Computed values

1. Cs3SeO4F [P-43m, no. 215]: HLE16 effective mass of electrons 1.77 m_0
2. Mg4SeO3 [Pm-3m, no. 221]: mTASK effective mass of electrons 0.32 m_0
3. RbCdP [P4/nmm, no. 129]: optPBE-vdW effective mass of electrons 0.10 m_0
4. RbLiHgTe2 [Cmme]: rev-vdW-DF2 effective mass of electrons 0.26 m_0
5. HgPb2I2Cl2 [Cm, no. 8]: HISS effective mass of electrons 0.32 m_0
6. SnSb4Se7 [P-3m1, no. 164]: TASK effective mass of electrons 0.22 m_0
7. ScTlGeCl6 [P312]: GLLB-SC (remark: doubtful) effective mass of electrons 4.16 m_0
8. Cs2Ag2SeTe [P4mm, no. 99]: HLE17 effective mass of electrons 0.27 m_0
9. In2S2Se [Imm2, no. 44]: HLE16 effective mass of electrons 0.34 m_0
10. ordered SiS0.5Te1.5 [Cm, no. 8]: r2SCAN+D3(BJ) effective mass of electrons 0.53 m_0
11. SnHgSe2 [P63mc, no. 186]: DFT (r2SCAN) (remark: doubtful) effective mass of electrons 0.52 m_0
12. rock-salt AgCl [Fm-3m]: WC effective mass of electrons 0.25 m_0 [measured: electron mass = 0.43 m_e (polaron mass, cyclotron resonance)]
13. Lu3AuO6 [P-1, no. 2]: N12 effective mass of electrons 1.70 m_0
14. Cd2Zn2S3Se [Pm]: AM05 effective mass of electrons 0.13 m_0
15. Rb3K3Te2SSe3 [R3]: r2SCAN+D3(BJ)-ATM effective mass of electrons 0.35 m_0
16. Ba3Br5Cl [Amm2, no. 38]: DFT (r2SCAN) effective mass of electrons 0.58 m_0